formula	space group	system	experiment	functional	remark	result
ScB3N4	P-6m2, #187	-	-	rVV10	-	volume 11 Å³ per atom
PtIrGeSi	Pm, #6	-	-	AM05	-	density of states within about 0.2 eV of the Fermi level 0.155 states/eV per atom
Ge2PBr	-	freestanding sheet	-	DFT (LDA)	-	electron affinity 4.7 eV
MnPO3	-	freestanding sheet	-	DFT-HSE06	not the ground state	electron affinity 3.8 eV
simple cubic Ge	Pm-3m, #221	-	Ge (Fd-3m): bulk modulus 77 GPa (298 K)	PBE+rVV10L	-	bulk modulus 72 GPa
SiO2	P6422, #181	-3.6% (11-20) biaxial strain, out-of-plane dimension fixed	-	non-SCC DFTB (tight binding)	-	energy relative to the unstrained cell 37.89 meV/atom; mean in-plane stress, positive in tension -13.80 GPa
HfNiSi2 (hafnium nickel silicide)	Pmn21, #31	-	-	MACE-MPA-0 (machine-learned potential)	-	volume 14 Å³ per atom
HfNiSi	F-43m	-	-	DFT-PBEsol	-	lowest optical phonon at the zone centre (negative if imaginary) 244.1 cm⁻¹
ZrO2	Pca21	-0.5% biaxial strain in the (001) plane	-	DFT-r2SCAN	doubtful	mean electron mass 1.30 electron masses
SnHfSi2O8	P2/m	Pm order with 67% unlike pairs	-	mBJ	doubtful: a label or description may not fit the structure that was computed	calculated band gap 3.7 eV
LaFeS3 (lanthanum iron sulfide)	Pm-3m, #221	-	-	DFT-r2SCAN	-	net moment 0.7 μB per atom
TiGe2N4	R3m	-	-	PET-MAD-S 1.6 (machine-learned potential)	-	energy of formation -0.5 eV per atom